## wurtzite Si0.5Ge0.5 (P63mc), +3.6% biaxial strain in the (0001) plane
GGA-PBE results
calculated band gap E_g: 0.00 eV
lab value: Si0.5Ge0.5 (alloy, amorphous): optical gap 1.43 eV (film, hydrogenated a-Si,Ge:H, about 50 at.% Ge, magnetron sputtered, Tauc plot)

## ZnO (zinc oxide), +2.4% biaxial strain in the (0001) plane
HSE06@PBE results
calculated band gap E_g: 2.55 eV
lab value: unstrained ZnO (wurtzite, P63mc): band gap 3.4 eV (300 K)

## trigonal NiCuAl (P3m1)
GGA-PBEsol results
calculated band gap E_g: 0.00 eV

## trigonal CaAlSiH (P3m1), -1% biaxial strain in the (0001) plane
GW (G0W0 from PBE) results
calculated band gap E_g: 0.80 eV

## tetragonal AlBP2 (P-4m2), -1.5% biaxial strain in the (110) plane
PBE0@PBE results
calculated band gap E_g: 1.81 eV

## trigonal GaBNP (P3m1), +1.5% biaxial strain in the (0001) plane
HSE06@PBE results
calculated band gap E_g: 1.27 eV

## w-boron nitride (P63mc), at 4 GPa
GFN1-xTB (tight binding) results
calculated band gap E_g: 9.74 eV
lab value: BN (hexagonal, P63/mmc) at ambient pressure: band gap 6.4 eV (approximate)

## tetragonal SrHBr (strontium hydride bromide) (P4/nmm)
rev-vdW-DF2 results
calculated band gap E_g: 4.05 eV

## antifluorite sodium telluride, -0.8% biaxial strain in the (001) plane
PBE0@PBE results
calculated band gap E_g: 3.55 eV

## GaAs (gallium arsenide)
GGA-PBEsol results
calculated band gap E_g: 0.42 eV
lab value: band gap 1.43 eV (bulk)

## tetragonal Ge2SiC (P-4m2), +3% biaxial strain in the (001) plane
r2SCAN+rVV10 results
calculated band gap E_g: 0.00 eV

## blue gold (AuIn2), at 1 GPa
optB88-vdW results
calculated band gap E_g: 0.00 eV
lab value: AuIn2 (Fm-3m) at ambient pressure: band gap 0 eV (a metal, no gap)